Calculated properties

With ωB97X, we obtain for Al2NP [Pmc21] (-3% biaxial strain in the (010) plane, other dimensions held) a calculated smallest direct gap of 6.397 eV.